Simulation summary

With GGA-PBEsol, we obtain for BeCd$_{6}$Te$_{7}$ (#146) (with the lattice vectors of BeHg$_{6}$Te$_{7}$) a K$_{0}$ of 41 GPa. With GGA-PBEsol, we obtain for HfSi (#194) a K$_{0}$ of 95 GPa. With r²SCAN, we obtain for MgCeNi$_{2}$P$_{2}$ (#164) a K$_{0}$ of 104 GPa. With MACE-MPA-0 (machine-learned potential), we obtain for Pb3TaTi2O9 (P-3m1) a K$_{0}$ of 159 GPa. Calculations on PdSi (Pm-3m) with r²SCAN yield a K$_{0}$ of 162 GPa. Calculations on Hg$_{2}$SnSiP$_{4}$ (#82) with r²SCAN yield a K$_{0}$ of 74 GPa. With MACE-MPA-0 (machine-learned potential), we obtain for Ti$_{4}$Ag$_{3}$AuGa$_{8}$ (#139) a K$_{0}$ of 107 GPa. Calculations on Se$_{2}$S (#5) with PET-MAD-S 1.6+D3(BJ) (machine-learned potential) yield a K$_{0}$ of 12 GPa. With r²SCAN, we obtain for K$_{4}$ThO$_{4}$ (#12) a K$_{0}$ of 31 GPa. Calculations on SnPtSSe$_{3}$ (#6) with BEEF-vdW yield a K$_{0}$ of 20 GPa. With PET-MAD-S 1.6 (machine-learned potential), we obtain for Hf$_{3}$Nb$_{2}$C$_{4}$ (#12) a K$_{0}$ of 200 GPa. Calculations on TiWNi$_{2}$Si$_{4}$ (#10) with PET-OMat-S (machine-learned potential) yield a K$_{0}$ of 159 GPa. With HSE06, we obtain for NaLiV2S4 (P-3m1) a K$_{0}$ of 87 GPa. Calculations on Co$_{4}$NiAg$_{3}$ (#166) with EAM (force field) yield a K$_{0}$ of 152 GPa. With GGA-PBEsol, we obtain for TaPt$_{6}$Ga (#123) a K$_{0}$ of 262 GPa. With PET-OMAD-S (machine-learned potential), we obtain for InGa3PAs2Sb (P1) a K$_{0}$ of 59 GPa. With GGA-PBEsol, we obtain for Hg$_{2}$GaAlCl$_{4}$ (#8) a K$_{0}$ of 11 GPa. With SevenNet-0 (machine-learned potential), we obtain for MgBeHg$_{4}$Se$_{6}$ (#156) a K$_{0}$ of 46 GPa. With GGA-PBEsol, we obtain for SrVFeP$_{2}$ (#119) a K$_{0}$ of 78 GPa. With PET-OMat-S+D3(BJ) (machine-learned potential), we obtain for HSbSe2 (C2/m) a K$_{0}$ of 20 GPa. With GGA-PBEsol, we obtain for NaInGa$_{4}$Se$_{8}$ (#111) a K$_{0}$ of 28 GPa. Calculations on FeIr$_{4}$In$_{3}$ (#123) with r²SCAN yield a K$_{0}$ of 209 GPa. With GGA-PBEsol, we obtain for Cs$_{2}$NaSbO$_{4}$ (#82) a K$_{0}$ of 32 GPa. Calculations on CdAl$_{4}$Sb$_{4}$S (#160) with SevenNet-0 (machine-learned potential) yield a K$_{0}$ of 48 GPa. With HSE06, we obtain for Zn$_{2}$SnTe$_{3}$ (#164) a K$_{0}$ of 54 GPa. With GGA-PBEsol, we obtain for LuVN$_{2}$ (#194) a K$_{0}$ of 256 GPa. Calculations on Al$_{4}$NP$_{2}$Sb (#6) with PET-MAD-S 1.6 (machine-learned potential) yield a K$_{0}$ of 81 GPa. With r²SCAN, we obtain for VRe (Imma) a K$_{0}$ of 299 GPa. Calculations on Ga$_{2}$Al$_{4}$N$_{3}$As$_{3}$ (#156) with PET-OMAD-S (machine-learned potential) yield a K$_{0}$ of 97 GPa. Calculations on BaZnBiH (#156) (with the lattice vectors of SrZnBiH) with PET-OMat-S (machine-learned potential) yield a K$_{0}$ of 53 GPa. With PET-MAD-S 1.6 (machine-learned potential), we obtain for Ag$_{3}$AuIn$_{8}$ (#98) a K$_{0}$ of 56 GPa. With GFN1-xTB (tight binding), we obtain for GaB$_{3}$NPAs$_{2}$ (#8) a K$_{0}$ of 142 GPa.